Calculated properties

| formula | symmetry | case | method | result |
|---|---|---|---|---|
| SeMoO6 | P4/mmm, tetragonal | - | DFT-PBEsol | N(E) within ~0.2 eV of E_F 0.525 states/eV per atom |
| Ru2PtNi | P2/m, monoclinic | at p = 12 GPa | rev-vdW-DF2 | N(E) within ~0.2 eV of E_F 1.452 states/eV per atom; mean Fermi velocity ⟨v_F⟩ 3.182 10⁵ m/s |